Calculated properties

r2SCAN+rVV10 gives P3̄m1 Li₂CeN₂(0001) on R3̄ CrGeTe₃(0001) a work of separation of 0.49 J/m², a shortest distance across of 2.81 Å and an interface dipole of -2.25 eV.